ordered Hf₀.₅Zr₀.₅O₂ (Pmma), neutral interstitial Li, supercell size: 24 atoms, reference: pure elements by DFT (PBE) (remark: doubtful: it includes the strain energy of another functional's geometry) -> formation energy E_f 0.56 eV
Ge₄SSeTe₂ (P2₁/m), two-dimensional (2D) nanosheet, layer count 1 by hybrid DFT (HSE06) -> IP 4.69 eV
Sn₂Ge₂HfSi₃O₁₆ (Pmm2) by DFT (PBEsol) -> orientationally averaged effective hole mass (harmonic average) 1.559 m₀
Ba2TiNbO6 (P4/mmm) by DFT (PBE) (remark: doubtful: it includes the strain energy of another functional's geometry) -> ΔEf -2.97 eV per atom